crystal & space group & functional & polycrystalline longitudinal sound velocity [km/s] & vt (polycrystal) [km/s] & Debye characteristic temperature from elastic data [K] \\
\hline
SrYAl3Ga & #160 & GGA-PBEsol & 5.488 & 3.327 & 397.6 \\
Ba2GaBiO6 & #225 & GGA-PBEsol & 5.483 & 3.165 & 435.8 \\
ZrVCr4 & #216 & HSE & 6.624 & 2.963 & 419.3 \\
WTaGe2Si2 & Amm2 & GGA-PBEsol & 6.136 & 3.831 & 514.1 \\
HfZnCuAl & #216 & HISS & 4.563 & 2.260 & 303.2 \\
BaSr3I4Br4 & Pm & GGA-PBEsol & 3.109 & 1.643 & 170.4 \\
Sr2AgAuAsPO8 & Amm2 & GGA-PBEsol & 4.707 & 2.147 & 295.7 \\
NbPdCu4 & #216 & PET-OMat-S (machine-learned potential) & 5.237 & 2.783 & 391.8 \\